DFT results

crystal & symmetry & case & method & remark & result \\
\hline
Ba2CdP2 & Cmc21 & - & PET-MAD-S 1.6 (machine-learned potential) & - & frequency of the lowest Γ-point optical mode (negative values denote imaginary frequencies) 60.08 cm^-1 \\
Cd4Bi2O & I4/mmm & - & MACE-MPA-0 (machine-learned potential) & - & formation energy from the elements -0.21 eV atom⁻¹ \\
Ba2CuBr6 & I4/mmm & - & DFT (PBEsol) & - & formation energy from the elements -1.69 eV atom⁻¹ \\
TiPt₂S₃Se₃ & R3 & on the lattice of TiSn2S3Se3 & r2SCAN+rVV10 & - & avg. NN distance rNN 2.461 Å; average Pt-site bond length (6 nearest neighbors) 2.486 Å \\
MnSiAl₂ & I4/mmm & - & HSE12s & - & density of electronic states g(E) within roughly 0.2 eV on either side of the Fermi level 0.310 states/eV per atom; spin polarisation near the Fermi level -0.40 %; maximum local spin moment 4.262 μ_B \\
Hf₂TaSi₂Ge & Cmmm & - & hybrid DFT (HSE06) & - & calculated band gap 0.00 eV \\
Te2I & C2/m & - & rev-vdW-DF2 & without LO-TO splitting & highest Γ-point phonon frequency 168 cm^-1 \\
Ag2TiGaO4 & C2/m & - & DFT (PBEsol) & - & average Ti-site bond length (6 nearest neighbors) 2.022 Å \\
Ba₄BiO₆ & R-3c & -2.4% biaxial strain in the (10-10) plane & hybrid DFT (HSE06) & - & cell volume per atom 18.5 A^3/atom \\
V₃MoC₄ & I4/mmm & - & DFT (PBEsol) & - & stiffness matrix element C33 722.2 GPa; stiffness matrix element C44 187.0 GPa; Voigt-Reuss-Hill Poisson ratio ν_VRH 0.230; polycrystalline longitudinal sound velocity 9.686 km/s; S-wave velocity of the polycrystalline material 5.735 km/s; Debye temperature (elastic) 905.1 K \\
Sr₃MoO₆ & C2/m & at 10 GPa & DFT (PBEsol) & - & median of the energy distribution of optical transitions 7.740 eV \\
Cr₃Ni₂ & P4/mmm & - & DFT (r2SCAN) & doubtful & polycrystalline longitudinal sound velocity 6.175 km/s; S-wave velocity of the polycrystalline material 3.530 km/s; Debye temperature (elastic) 503.9 K \\